First-principles data

Q: What does DD-PBE0 on HSE06 geometries give for a nearest-neighbor Mn_Ga–Ca_Ga pair in wurtzite gallium nitride [P6₃mc] (q = 0, S = 3/2, approximate Cs symmetry)?
A: The net spin on all the Ca atoms is 0.00 electrons, the net spin on all the Ga atoms is 0.10 electrons, the net spin on all the Mn atoms is 2.92 electrons and the net spin on all the N atoms is -0.03 electrons.